## aluminum antimonide in F-43m, Mn(Al) center
DFT-HSE06 results
remark: spin-orbit coupling matters here, and is left out; may be too deep; less sure for a partly filled d or f shell; this method missed its lab check
charge-state transition level (−1/0) referenced to the VBM: 0.24 eV
charge-state transition level (−1/0) under the CBM: 1.51 eV

## zinc-blende Si0.5Ge0.5, vanadium interstitial, ordered compound, not a random alloy, M_tot(q = +2) = 3 μB, M_tot(q = +1) = 4 μB
HISS results
remark: this method missed its lab check
charge-state transition level (+1/+2) referenced to the VBM: 0.57 eV
charge-state transition level (+1/+2) under the CBM: 0.78 eV